Simulation summary

1. a-In-Ga-O (cation ratio In:Ga = 1:1), O atom (neighbours In at 2.14 Å (which has 5 O), In at 2.19 Å (6 O), In at 2.23 Å (6 O), In at 2.26 Å (6 O); 2.36 Å from the defect) at an O vacancy (charge +2; the missing O was bonded to 2 In and 1 Ga; nearest metals In at 2.1 Å, Ga at 2.5 Å, In at 2.6 Å, In at 3.2 Å and In at 3.3 Å): LAK with a full core hole on r2SCAN geometries (remark: such values missed their lab check; a learned potential made the glass; includes a lasting rearrangement of the glass) shift of the onset of the O K-edge absorption (relative to the same atom without the defect) 0.04 eV, shift of the centroid of the O K-edge absorption (relative to the same atom without the defect) -0.17 eV
2. clean Cu(100), ordered monolayer of the thiol C12H26S (R-SH → RS* + ½ H2, R = dodecyl): rev-vdW-DF2 (remark: not checked against measurements; without the metal adatoms that real thiolates bind; a small difference, which magnifies errors) reaction energy per added molecule (on going from 3.94 to 4.51 per nm², negative if favourable) -2.0 eV, reaction energy per added molecule (on going from 4.51 to 5.26 per nm², negative if favourable) -2.1 eV
3. a-InGaZnO (In:Ga:Zn = 4:1:1), Ga atom (bonded to 4 O and 1 H; to 4 O without the defect; 1.74 Å from the defect) at interstitial H (charge -1; as H on metal; nearest metals Zn at 1.7 Å, Ga at 1.7 Å, Zn at 2.3 Å, Zn at 2.7 Å and Ga at 3.1 Å): LAK on r2SCAN geometries (remark: such values missed their lab check; a learned potential made the glass; usually not the lowest form at this charge; the sign means little, as η is near 1) quadrupole coupling C_Q of ⁷¹Ga -7.2 MHz
4. Ruddlesden-Popper form of Sr5Ti4O13, (001) film at -2% biaxial strain, space group Ccce, the ideal Ruddlesden-Popper cell's axes a ≤ b: PBEsol on r2SCAN+rVV10 geometries (remark: not checked against measurements) mean Born effective charge of O along a -3.21 e, mean Born effective charge of O along b -3.21 e, mean Born effective charge of O along c -2.90 e
5. antipolar orthorhombic Pbca Hf0.5Zr0.5O2 with a calcium cation fraction of 3.12% and a compensating oxygen-vacancy concentration of 1.56% of O sites, on a (001) polar-phase template at +3% epitaxial strain, in its own energetically favored orientation, one Zr16Hf15CaO63 quasirandom configuration: LDA (remark: not checked against measurements) shortest edge of the pseudocubic cell 4.853 Å, middle edge of the pseudocubic cell 5.151 Å, longest edge of the pseudocubic cell 5.355 Å
6. an adlayer of CH2CHCHCH2 on Rh(111), 1.01 nm² cell: rev-vdW-DF2 (remark: at best metastable in rev-vdW-DF2; a forced packing, past saturation) work function (5.0 per nm²) 4.07 eV, mean Bader charge per adsorbate (5.0 per nm²) -0.24 e
7. bare NiSi(010), in the setting Pnma, whose b is the shortest axis, C atom (in C2H5Ga; bonded to 2 H, C and Ga) of reacted GaEt3 (split into C2H5Ga (on Ni) and 2 × C2H5 (on Si)), coverage 0.89 per nm²: r2SCAN on r2SCAN+rVV10 geometries (remark: the thin slab distorts; the surface is metastable, as it has a lower form; other products may be lower) Bader charge of C (ground state) -0.36 e, Bader charge of C (with the core hole, counting its charge) -1.15 e, adsorbate's gain of Bader electrons with the core hole (which overstates the charge transfer) 0.81
8. S substituting for Mo at the coincidence interface of tetragonal MoSi2(110) with Si-terminated 3C-SiC(111), solute coverage 1 atom per 0.71 nm², 4:9 coincidence cell, 0.1° rotation, SiC strained -2% and -2.3%: r2SCAN (remark: not checked against measurements; an idealized interface, with no sites tried inside the SiC; the solute relaxes over 1 Å off that site) segregation energy from a substitutional site in bulk MoSi2 (negative if bound) (most stable site) -4.19 eV